First-principles data

[SevenNet-l3i5 (machine-learned potential)] ordered In0.5Ga0.5Se in Cc: volume = 28.4 Å³ per atom
[MACE-MPA-0 (machine-learned potential)] NiAs-type titanium arsenide: volume = 18.1 Å³ per atom
[hybrid DFT (HSE06)] GaAl2N3 in Imm2: volume = 10.7 Å³ per atom
[N12] BaSr2S3 in Immm: volume = 28.4 Å³ per atom